Simulation summary

Formula & Symmetry & Case & Method & Remark & Surface energy [J/m²] \\
\hline
Heusler Ru2TiSn & Fm-3m & (331) surface & r²SCAN+rVV10 & - & 2.79 \\
PtTl$_2$(331) slab & #225 & - & r²SCAN+rVV10 & - & 0.78 \\
BiCuSe$_2$(10$\bar{1}$1) slab & #186 & - & r²SCAN+rVV10 & may be polar & 0.55 \\
BaAu(001) slab & #62 & - & DFT (PBE) & - & 0.39 \\